Calculations on ordered Cs0.5K0.5VF3 [#194] with r2SCAN+U yield a theoretical band gap of 3.03 eV.
Calculations on B2Ru3Sm [#191] with GGA-PBE yield a shear modulus of 104.6 GPa and a Young's modulus of 271 GPa.
With GGA-PBE, we obtain for CoGa3 [#136] a density of 7.01 g/cm³, a cohesive energy of 3.48 eV/atom and a states at Fermi level of 0.22 per eV per atom.
With HSE, we obtain for ordered TlAgTe0.5S0.5 [#11] a theoretical least direct gap of 1.31 eV.